Simulation summary

HSE06 gives a substitutional bismuth impurity at the hafnium site (Bi(Hf)) in monoclinic HfO2 in P21/c, monoclinic (total magnetic moment 1 μB for q = 0 and 0 μB for q = -1) (remark: one charge is never the lowest (negative U); the host also self-traps holes; such energies were too low in their lab check) a vertical photoluminescence energy for hole capture at charge -1 of 1.07 eV and a vertical excitation energy from the VBM to the defect level, initial charge state 0 of 2.91 eV.

HISS predicts that nitrogen at an interstitial site (N(i)) in monoclinic ZnGaInO4 in P2/m, monoclinic (ordered cation arrangement, net magnetization 1 μB (q = +2), 2 μB (q = +1), local-minimum rather than ground-state structure for q = +2) (remark: one charge is never the lowest (negative U); such values missed their lab check) has a vertical emission energy for recombination of a conduction band electron with the defect in charge state +2 of 0.92 eV and a vertical excitation energy from the VBM to the defect level, initial charge state +2 of 3.13 eV.